DFT results

| Compound | Case | Theory | Remark | E_seg,min (from a substitutional site in bulk RuAl, negative if bound) [eV] |
|---|---|---|---|---|
| W_Al at the Σ3 (111)[1-10] STGB in CsCl-type RuAl | Γ = 1/0.62 atoms/nm² | DFT-r2SCAN | not checked against measurements | 0.69 |